DFT results

* Ir₃B₂ (space group Fdd2, orthorhombic): PBEsol net spin moment 0.00 μB per atom